Computed values

tetragonal Rh2WIn (space group P4/mmm); DFT (r2SCAN); Fermi-level DOS projected onto Rh 4d orbitals (per eV per Rh atom) 0.40; Fermi-level DOS projected onto W 5d orbitals (per eV per W atom) 0.80; Fermi-level DOS projected onto In 5s orbitals (per eV per In atom) 0.022; Fermi-level DOS projected onto In 5p orbitals (per eV per In atom) 0.15
tetragonal VFe6Ge (space group P4/mmm); DFT (r2SCAN); B_0 137 GPa
cubic ScRhPtAl (space group F-43m); DFT (r2SCAN); optical dielectric constant (real part, 633 nm) -3.6; imaginary part of the relative permittivity at 633 nm 9.8
Zr3NiIrPdAl3 (space group P-6); DFT (r2SCAN); perceptual lightness L* 80; CIE 1976 a* coordinate -5; colour coordinate b* 6; C* (CIELAB color) 7
tetragonal Mg2InGa (space group P4/mmm); DFT (r2SCAN); interband contribution to ε_2 at 3 eV 10; interband contribution to ε_2 at 5 eV 1.6
RbCuCl3 (space group C2/c); r2SCAN+rVV10; formation energy relative to the convex hull 15 meV per atom; atomization energy per atom 3.22 eV/atom; theoretical density 3.43 g/cm3
triclinic CoCr2Ti3(PO4)6 (space group P1); hybrid DFT (HSE06); computed E_gap 1.86 eV
orthorhombic AgInSnS4 (space group Imma); r2SCAN shifted to the HSE06 gap; refractive index in the long-wavelength limit 2.67; high-frequency relative permittivity 7.11; refractive index n (λ = 589 nm) 2.92; long-wavelength birefringence 0.016; Δn(589 nm) 0.029; lowest photon energy with direct absorption coefficient α_dir ≥ 1 μm⁻¹ 1.67 eV
Cu13MnSn3S16 (space group P-43n); DFT (r2SCAN); volume 18.6 Å³ per atom
monoclinic CoMn2SiO4 (space group Cm); r2SCAN+U; formation energy relative to the convex hull 372 meV per atom; theoretical density 4.43 g/cm3
trigonal Rb3Mg2MnCl9 (space group P-3m1); r2SCAN+U+rVV10; Θ_CW -8.9 K
tetragonal Pd7AuSe2 (space group I4/mmm); DFT (r2SCAN); maximum ρλ over the transport axes 14.0 ×10⁻¹⁶ Ω m²